Cu, under uniaxial strain of +3% in the [111] direction, other dimensions fixed by PBE+rVV10L → density of states at the Fermi level 0.307 states/eV per atom, mean Fermi velocity 10.83 10⁵ m/s, energy relative to the unstrained cell 7.377 meV/atom, uniaxial stress, positive in tension 6.352 GPa
trigonal Ga₃AlP₂N₂ (space group P3m1, No. 156) by PET-MAD-S 1.6 (machine-learned potential) → shear modulus (Hill average) 63.32 GPa, Young's modulus (Hill average) 160.5 GPa, elastic constant C11 192.7 GPa, elastic constant C12 64.66 GPa, elastic constant C13 69.06 GPa, elastic constant C33 254.3 GPa
rhombohedral Ga₅As₃Sb₂ (space group R3m, No. 160), 4 GPa by GGA-PBE → lattice constant a 4.109 Å, lattice constant c 50.39 Å, density 5.523 g/cm³, mean distance to the nearest neighbour 2.475 Å, shortest distance from As to its first shell of neighbours 2.434 Å, longest distance from As to its first shell of neighbours 2.491 Å
hexagonal Mo₃Co₃Ge₂Si (space group P-6, No. 174) by DFT-LDA (remark: doubtful: it includes the strain energy of another functional's geometry) → energy of formation -0.30 eV/atom
trigonal In₂GaAlO₄ (space group P-31m, No. 162), -0.5% equibiaxial strain in (0001) by GGA-PBE → volume 12.6 Å³/atom
monoclinic VP₂ (space group C2/m, No. 12) by vdW-DF-C09 (remark: doubtful: it includes the strain energy of another functional's geometry) → energy of formation -0.71 eV/atom
InSb, lattice parameters set to GaSb values by PBE0 → calculated band gap 2.09 eV; vs measured: unstrained InSb (sphalerite, F-43m): band gap = 0.17 eV (300 K, direct)
tetragonal Ca₄Bi₂O (space group I4/mmm, No. 139) by GGA-PBE (remark: doubtful) → mean electronic relative permittivity 11.41, long-wavelength refractive index (mean over directions) 3.378